| compound | space group | system | functional | result |
|---|---|---|---|---|
| tetragonal stannous oxide | - | 2D slab, 1 layer | PBE+D3(BJ) | cleavage energy Ecl 0.55 J m-2 |
| orthorhombic Li9Bi2Sb | Immm, No. 71 | - | WC | harmonic average of the effective mass of holes over crystal directions 0.238 mₑ |